DFT results

HSE06+D3(BJ) run on 1T-niobium disulfide finished: near-Fermi-level density of states (DOS, window half-width ≈ 0.4 eV) = 0.402 states/eV per atom, G_VRH = 49.57 GPa, aggregate Young's modulus Y (VRH) = 116.4 GPa, C11 = 199.1 GPa, C12 = 34.79 GPa, C13 = 12.17 GPa
r²SCAN+rVV10 run on NbSn4S8Se2 (P-3m1, No. 164), Bi substitutional on Sn (next to 3 S and 3 Se), 1 in 16 finished: near-Fermi-level density of states (DOS, window half-width ≈ 0.4 eV) = 0.201 states/eV per atom
LDA run on ZrTiN2 (P4mm, No. 99) finished: near-Fermi-level density of states (DOS, window half-width ≈ 0.4 eV) = 0.401 states/eV per atom
PBEsol run on Au5Ag7 (Pmm2, No. 25), neutral Au interstitial, 36-atom cell (remark: doubtful) finished: near-Fermi-level density of states (DOS, window half-width ≈ 0.4 eV) = 0.258 states/eV per atom